Simulation summary

1. PrB3O6 [C2/c]: r²SCAN bulk elastic modulus 134 GPa
2. Ba2Sn7 intermetallic [#166]: r²SCAN N(EF) 0.58 per eV per atom
3. Ni3Bi2 intermetallic [#164]: r²SCAN+rVV10 mean atoms-in-molecules (AIM) charge on Ni -0.17 e, mean atoms-in-molecules (AIM) charge on Bi 0.26 e
4. potassium promethium terbium selenide (K3PmTb2Se6) [#12]: HSE06 (remark: 4f levels left out) computed bandgap 2.67 eV